First-principles data

Calculations on ilmenite-type MgSnO3 [R-3] with r2SCAN yield an elastic constant C44 of 78.32 GPa, a highest Γ-point phonon frequency of the simulation cell of 641.0 cm⁻¹, a ν (Hill average) of 0.275, a polycrystalline longitudinal sound velocity of 7.015 km/s, a polycrystalline transverse sound velocity of 3.908 km/s and a θD from the mean sound velocity of 577.7 K.
Calculations on Al₂Zn₂MgCa [P3̄m1] (in the unit cell of BaMgZn₂Al₂) with GAM yield a density of electronic states g(E) within roughly 0.2 eV on either side of the Fermi level of 0.355 states/eV per atom.
Calculations on cesium bisulfide [I4mm] with PBE0 yield a theoretical band gap of 4.67 eV.
Calculations on ordered MgS₀.₈Te₀.₂ [R3m] with PBEsol+D3(BJ) yield a directionally averaged hole effective mass (harmonic mean) of 0.446 m₀.
Calculations on Tb2B [R-3m] with PBEsol yield an elastic constant C12 of 33.41 GPa, an elastic constant C13 of 21.73 GPa, an elastic constant C33 of 47.63 GPa, an elastic constant C44 of 17.84 GPa, a largest on-site spin moment of 6.027 Bohr magnetons and a ν (Hill average) of 0.335.
Calculations on AlCd₂LiSe₄ [I4̄] with PBEsol yield a static dielectric constant of 9.2.
With vdW-DF-cx, we obtain for WP2 [C2/m] (+3% uniaxial strain along [100], other dimensions held) a density of electronic states g(E) within roughly 0.2 eV on either side of the Fermi level of 0.314 states/eV per atom.
Calculations on ordered BeSe₀.₅Te₀.₅ [I4̄2d] with r2SCAN yield a θD from the mean sound velocity of 391.4 K.
With PET-OMAD-S (machine-learned potential), we obtain for dinickel boride [I4/mcm] (ε_[001] = +2.4%, uniaxial) (remark: without LO-TO splitting) an ω_max(Γ) of 493 cm⁻¹.
Calculations on Ga₃InPSb₃ [Pmm2] with r2SCAN+D3(BJ) yield a mean atomic volume of 27.6 Å3/atom.
Calculations on Na₂KPOS₃ [Cm] with LDA yield an E_f of -1.39 eV per atom.
With r2SCAN, we obtain for NaClF₂ [C2/m] an E_f of -1.74 eV per atom.
Calculations on GaBP₂ [R3m] ((101̄0) in-plane biaxial strain of +1.5%) with HLE17 yield a theoretical minimum direct energy gap of 1.513 eV.
Calculations on Bi₂PtNi [P3̄m1] with r2SCAN (remark: without LO-TO splitting) yield an ω_max(Γ) of 202 cm⁻¹.
Calculations on Ti2HfZn3 [P4/mmm] with HSE06 (remark: doubtful: it includes the strain energy of another functional's geometry) yield an E_f of -0.17 eV per atom.
Calculations on Sn₂Cu₂AuAg₃ [Amm2] with PBEsol (remark: without LO-TO splitting) yield an ω_max(Γ) of 178 cm⁻¹.
Calculations on RbAlBrCl5 [P1] with r2SCAN yield an avg. NN distance (Cl) of 2.169 Å.
Calculations on Pt2Au [Fmmm] with EAM (force field) yield a highest Γ-point phonon frequency of the simulation cell of 147.5 cm⁻¹.
With PBEsol, we obtain for NaAgAl2S4 [I-4] a frequency of the lowest Γ-point optical mode (negative values denote imaginary frequencies) of 56.12 cm⁻¹.
With SG4, we obtain for tribarium silicate [I4/mcm] an ε∞ (isotropic average) of 3.856, a polarization-averaged long-wavelength refractive index of 1.964 and an optical birefringence (extraordinary minus ordinary) of -0.012.
Calculations on Ca₄AsSeSCl [I4̄m2] with MACE-MPA-0 (machine-learned potential) yield a bulk modulus K of 47 GPa.
Calculations on AgPtY₂ [Fm3̄m] with LAK yield a density of electronic states g(E) within roughly 0.2 eV on either side of the Fermi level of 0.620 states/eV per atom and a Fermi-surface average of vF of 5.684 10⁵ m/s.
Calculations on GaIn₃Te₂S₂ [Cm] with rVV10 (remark: doubtful: the gap is so narrow that the bands may be inverted) yield a directionally averaged hole effective mass (harmonic mean) of 0.317 m₀.
With r2SCAN, we obtain for Al₃PSb₂ [Imm2] ((001) in-plane biaxial strain of +1.5%) a lattice parameter a of 4.261 Å, a b of 12.79 Å, a lattice parameter c of 5.847 Å, a calculated density of 3.704 g/cm3, a ⟨dNN⟩ of 2.491 Å and a shortest bond length from Sb to its first coordination sphere of 2.656 Å.